compound	space group	method	remark	result
tetragonal FeGe₂ (iron digermanide)	No. 136	r²SCAN	doubtful: the gap is so narrow that the bands may be inverted	harmonic mean of the directional hole effective masses 0.220 m₀
tetragonal RbPN₂	No. 140	r²SCAN	-	harmonic mean of the directional hole effective masses 1.797 m₀; maximum zone-centre vibrational frequency of the computational cell 1424 1/cm; E_mix (ref. RbN₃ and RbP₃, both I4/mcm) 154.6 meV atom⁻¹
Ba2HgP2	I4/mmm	LAK	-	harmonic mean of the directional hole effective masses 0.515 m₀
In3Ga4P4As3	R3m	r²SCAN	-	harmonic mean of the directional hole effective masses 0.174 m₀
K2NaI2Br	Immm	r²SCAN	doubtful	harmonic mean of the directional hole effective masses 1.931 m₀
rhombohedral ordered MgS₀.₇₅Te₀.₂₅	No. 160	r²SCAN	-	harmonic mean of the directional hole effective masses 0.482 m₀
monoclinic ordered YTe₀.₂₅Se₀.₇₅At	No. 8	HSE06+D3(BJ)	-	harmonic mean of the directional hole effective masses 0.413 m₀
monoclinic ordered K₀.₂₅Na₀.₂₅Li₀.₅BeSb₀.₅P₀.₅	No. 8	r²SCAN	doubtful: the gap is so narrow that the bands may be inverted	harmonic mean of the directional hole effective masses 0.326 m₀
trigonal RbAlGeBr₆	No. 149	PBEsol	doubtful: two programs disagree under PBEsol	harmonic mean of the directional hole effective masses 3.220 m₀
tetragonal MnAlSn	No. 107	LDA (VWN)	doubtful: the gap is so narrow that the bands may be inverted	harmonic mean of the directional hole effective masses 1.655 m₀
tetragonal Mg₃BN₃ (magnesium boron nitride)	No. 123	rMS-RPBEl	doubtful	harmonic mean of the directional hole effective masses 0.801 m₀
tetragonal CdInAlTe₄	No. 82	r²SCAN	-	harmonic mean of the directional hole effective masses 0.307 m₀
rhombohedral ordered Mg₀.₅Zn₀.₅Se₀.₅Te₀.₅	No. 160	MGGAC	-	harmonic mean of the directional hole effective masses 0.359 m₀
monoclinic Fr₂Na₃Cl₅	No. 12	HSE06	doubtful	harmonic mean of the directional hole effective masses 3.864 m₀
monoclinic FrAu₂CuS₂	No. 12	r²SCAN	-	harmonic mean of the directional hole effective masses 0.549 m₀
monoclinic Cd₂Zr₃O₈	No. 12	PBEsol	doubtful	harmonic mean of the directional hole effective masses 1.702 m₀